When a Ga atom (bonded to 4 O at 1.78 to 1.90 Å) in InGaZnO4 with an amorphous structure (quenched sample no. 8, free of defects) is calculated with LAK on r2SCAN geometries (remark: such values missed their lab check; a learned potential made the glass), the ⁷¹Ga quadrupole coupling constant (C_Q) is 23.0 MHz.